DFT results

rVV10 run on BN [P-6m2], -4.5% uniaxial strain along [1-100] finished: minimum optical phonon frequency ω_min at the Γ point (imaginary modes negative) = 37.75 cm⁻¹
HSE06 run on BeHgMnTe3 [Imm2] (remark: not the ground state) finished: minimum optical phonon frequency ω_min at the Γ point (imaginary modes negative) = 29.79 cm⁻¹
r²SCAN run on IrAgCu2 [P4/mmm], at 10 GPa finished: minimum optical phonon frequency ω_min at the Γ point (imaginary modes negative) = 100.1 cm⁻¹
r2SCAN+rVV10 run on WO2Cl2 [Pmc21], ε_biax = -1% in the (100) plane finished: minimum optical phonon frequency ω_min at the Γ point (imaginary modes negative) = 49.40 cm⁻¹
rigid-ion Morse (force field) run on ordered Mg1.5Zn0.5TiO4 [R-3m] finished: minimum optical phonon frequency ω_min at the Γ point (imaginary modes negative) = 165.4 cm⁻¹
HSE06+D3(BJ) run on Zr2SiPTe2 [P-4m2] finished: minimum optical phonon frequency ω_min at the Γ point (imaginary modes negative) = 77.02 cm⁻¹
SevenNet-0 (machine-learned potential) run on chalcopyrite ZnGeAs2, uniaxial ε_[100] = -3%, ε⊥ = 0 finished: minimum optical phonon frequency ω_min at the Γ point (imaginary modes negative) = 61.62 cm⁻¹
r²SCAN run on SrMo2Si2C [P4/mmm], strained +2.4% in shear between [100] and [001] finished: minimum optical phonon frequency ω_min at the Γ point (imaginary modes negative) = 137.8 cm⁻¹